trigonal CoGa2Se4 (#164)
functional: r2SCAN+rVV10
mean atoms-in-molecules (AIM) basin volume for Co: 11.5 Å³
mean atoms-in-molecules (AIM) basin volume for Ga: 14.8 Å³
mean atoms-in-molecules (AIM) basin volume for Se: 28.4 Å³

LaRuB4 (Pbam)
functional: DFT-r2SCAN
occupation n_5d per La atom: 2.0
centroid of the occupied La 5d PDOS (E_F = 0): -4.10 eV
occupation n_4f per La atom: 0.2
centroid of the occupied La 4f PDOS (E_F = 0): -2.40 eV
occupation n_4d per Ru atom: 7.0
centroid of the occupied Ru 4d PDOS (E_F = 0): -2.94 eV